Co(CH3CH(CH2)CH3)Cl adsorbed on Al/Co-terminated CoAl(110) by r2SCAN+rVV10//rev-vdW-DF2 (remark: the same calculation in rev-vdW-DF2 missed its lab check; the energy of spin polarization is rev-vdW-DF2's; the program warned about an electronic state; the slab's lower magnetic state isn't used) -> ΔE$_{f}$ [Co(s), CH$_{4}$(g), HCl(g), H$_{2}$(g) reference] 2.10 eV
nitrogen incorporated in place of oxygen in an amorphous In-Zn-O network (In-to-Zn ratio of 1 to 2), fourfold O site in the pristine host with Zn at 1.96 Å and In at 2.22, 2.23 and 2.26 Å, E$_{F}$ = E$_{C}$, ½N$_{2}$ and ½O$_{2}$ as references by HSE06 hybrid DFT (remark: a learned potential made the glass; not checked against measurements, and a related check on crystals missed; one site in one model) -> formation energy in charge state +1 5.69 eV, formation energy in charge state -1 3.95 eV
vacant O site near the boundary between SiO$_{2}$ and GaN(1-100), 4.3 Å deep in amorphous SiO$_{2}$ from interface 2, site coordinated to 2 Si, E$_{F}$ = 0 measured from the GaN VBM, molecular O$_{2}$ reference by HSE06 hybrid DFT (remark: one site in one model; not converged with the cell's size; not checked against measurements) -> defect formation energy in charge state +2 0.59 eV
Al(CH3CH(CH2)CH3)(iPr-amd) adsorbed on Al-terminated θ-CuAl2(001), iPr-amd: N,N'-diisopropylacetamidinate by r2SCAN+rVV10//rev-vdW-DF2 (remark: the same calculation in rev-vdW-DF2 missed its lab check) -> ΔE$_{f}$ [Al(s), CH$_{4}$(g), NH$_{3}$(g), H$_{2}$(g) reference] 8.11 eV
interstitial O$_{2}$ molecule in amorphous In-Ga-Zn oxide (In:Ga:Zn = 1:4:1), E$_{F}$ = E$_{CBM}$, with respect to O$_{2}$(g), site bordering a void, geometry at charge 0: spin-triplet O$_{2}$, both O atoms without metal bonds by HSE06 hybrid DFT (remark: a learned potential made the glass; not checked against measurements, and a related check on crystals missed; without dispersion; one site in one model) -> formation energy in charge state 0 1.28 eV, formation energy in charge state -1 0.35 eV, formation energy in charge state -2 -0.12 eV
an interstitial N2 molecule in amorphous InGaZnO4 of low density (5.53 g/cm³), at a site beside a void where it rests at charge 0 as an N2 molecule, with N bonded to no metal, and N bonded to no metal, Fermi level at the conduction band minimum, against N2 gas by r2SCAN meta-GGA (remark: a learned potential made the glass; not checked against measurements; without dispersion; one site in one model) -> formation energy in charge state 0 0.47 eV
F at an interstitial site in amorphous In-Ga-Zn oxide (In:Ga:Zn = 2:3:1 at. ratio), fluoride site at q = -1, bond lengths F–Ga 2.08 Å and F–In 2.12 Å, E$_{F}$ at the CBM, referenced to ½F$_{2}$ by HISS (remark: a learned potential made the glass; not checked against measurements; one site in one model) -> formation energy in charge state -1 -4.20 eV
NH adsorbed on C49 TiSi$_{2}$(021) with Si termination (a < c < b setting) by optB88-vdW//rev-vdW-DF2 (remark: the same calculation in rev-vdW-DF2 missed its lab check) -> formation energy w.r.t. NH$_{3}$(g) + H$_{2}$(g) -0.94 eV
CHNH adsorbed on IrAl(110) exposing both Al and Ir atoms by r2SCAN+rVV10//rev-vdW-DF2 (remark: the same calculation in rev-vdW-DF2 missed its lab check) -> formation energy (gas-phase references: CH$_{4}$, NH$_{3}$, H$_{2}$) 1.12 eV
CH$_{3}$N(CH$_{3}$)CHC(CH$_{3}$)(O)O_ads on copper (111) by rev-vdW-DF2 (remark: this method missed its lab check) -> reaction energy of formation from gaseous CH$_{4}$, NH$_{3}$, H$_{2}$O and H$_{2}$ 5.71 eV
Ta(CH$_{3}$) adsorbed on the (110) facet of Al$_{3}$Ta with Al as the terminating layer by optB88-vdW//rev-vdW-DF2 (remark: the same calculation in rev-vdW-DF2 missed its lab check) -> ΔE$_{f}$ (vs. Ta(s), CH$_{4}$(g), H$_{2}$(g)) 1.98 eV
chlorine incorporated in place of oxygen in an amorphous In-Zn-O network (In-to-Zn ratio of 5 to 1), O site, d(In–O) = 2.04, 2.11, 2.15 Å in the defect-free cell, E$_{F}$ = E$_{CBM}$, chemical potentials from ½Cl$_{2}$ and ½O$_{2}$ by HISS (remark: a learned potential made the glass; not checked against measurements; one site in one model) -> formation energy in charge state +1 0.99 eV